Calculated properties

Within r2SCAN on HSE06 geometries, an O interstitial paired with an O interstitial in hexagonal La$_{2}$O$_{3}$ (space group P$\bar{3}$m1, no. 164) (charge -1, spin 1/2, about C1 symmetry, nucleus: O with 1 O at 1.44 Å and 4 La at 2.47 to 3.11 Å, part of the defect, 4.31 Å from the atom with the most spin) (remark: this charge is never the stable one; in a test radical the isotropic part was over 25% off the all-electron value) is found to have a ¹⁷O Fermi contact term of -0.57 MHz and a ¹⁷O dipolar hyperfine coupling T (A∥ = a$_{iso}$ + 2T) of 0.28 MHz.
W on Hf's site next to interstitial H in monoclinic HfO2 (space group P21/c) (net spin 1 μB at charge -2 and 0 μB at charge -3) was studied in DD-r2SCAN (remark: the host also self-traps holes; such values missed their lab check), where its vertical emission energy for radiative hole capture at charge state -3 equals 4.82 eV.
Within DD-PBE0 on r2SCAN geometries, an added Co atom in a-Y$_{2}$O$_{3}$ (charge state q = +1, electron chemical potential at midgap, average over the cells' most stable sites) (remark: not checked against measurements; a learned potential made the glass; the glass settled further in some cells) is found to have a solution energy relative to a free Co atom of -3.35 eV.
Within r²SCAN, an O atom (bonded to 2 In, 1 Ga and 1 Zn; to 2 In and 1 Ga without the defect; 2.51 Å from the defect) at interstitial H (charge -1; as H on metal; nearest metals In at 1.9 Å, In at 1.9 Å, Zn at 2.3 Å, In at 2.7 Å and Ga at 3.3 Å) in amorphous mixed oxide of indium, gallium and zinc in the atomic proportions 3:2:1 (remark: such values missed their lab check; a learned potential made the glass; usually not the lowest form at this charge) is found to have a nuclear quadrupole coupling constant C_Q of ¹⁷O of -1.56 MHz and an EFG asymmetry parameter η of 0.13.
Within GGA-PBEsol, the band of the C-C stretch of CH3 bonded to C (mixed with the N-C stretch of CH2 bonded to C and N; the 3rd highest in wavenumber of 3 such; 2 modes per cell) at the reacting site after the step Hf(NEtMe)4 → Hf(NEtMe)3* + NEtMe* on Si(100)-p(2×2) (clean, buckled dimers) (cell area 1.2 nm²) (remark: the product may have lower forms) is found to have an average bond length for the stretching mode of 1.520 Å.
Within DD-RSH-CAM, the C interstitial in zeta-Nb$_{2}$O$_{5}$ (remark: a lower state may be missing; this method missed its lab check) is found to have a (3+/4+) defect level below the bottom of the conduction band of 0.97 eV and a (0/3+) defect level below the bottom of the conduction band of 0.58 eV.
Within r²SCAN, V at an Zr site in a-Ni$_{50}$Zr$_{50}$ (mean value over the sites sampled) (remark: not checked against measurements; a learned potential made the glass; only 2 sites gave a value) is found to have a substitutional formation energy referenced to bulk V and bulk Zr of 0.45 eV.
Within rev-vdW-DF2, the band of the Al-Mo stretch of Mo bonded to four Al and four Cl (mixed with the motion of the slab's own bonds; Al-Cl stretch of Cl bonded to Al and Mo; one mode per cell) at the reacting site after the step MoCl5 → MoCl4* + Cl* on clean Al(111) (cell area 1.1 nm²) (remark: the product may have lower forms) is found to have an average bond length for the stretching mode of 2.587 Å.